| compound | space group | case | theory | mean distance to the nearest neighbour [Å] | distance between the film's outermost nuclei [Å] | shortest distance between two atoms [Å] |
|---|---|---|---|---|---|---|
| Ba3Mg2 (101) surface | P4/mmm, tetragonal | 16.8-Å-thick slab | r2SCAN meta-GGA | 3.741 | 15.99 | 3.214 |
| Mg2C3 | Pnnm | (100) surface, 7.9 Å film | HSE06 hybrid DFT | 1.642 | 7.144 | 1.285 |
| Au2Ag6Sb | Immm | (010) surface, 17.4 Å film | r2SCAN meta-GGA | 2.844 | 15.86 | 2.785 |
| Cd2ZnSe3 | P31m | (10-10) surface, 6.3 Å film | r2SCAN meta-GGA | 2.482 | 4.616 | 2.373 |
| BaMnP2S8 (11-20) surface | P-3, trigonal | 8.7-Å-thick slab | r2SCAN meta-GGA | 2.142 | 8.044 | 1.932 |
| NpCl4 (neptunium tetrachloride) | I4_1/amd, tetragonal | (110) face, 14.5-Å-thick slab | DFT (PBEsol) | 2.583 | 14.59 | 2.451 |
| Ga2AlB2P5 (010) surface | Cm, monoclinic | 7.1-Å-thick slab | HSE06 hybrid DFT | 2.064 | 6.016 | 1.918 |
| CaPdAs2 (001) surface | Cmcm, orthorhombic | 9.3-Å-thick slab | r2SCAN meta-GGA | 2.610 | 7.315 | 2.426 |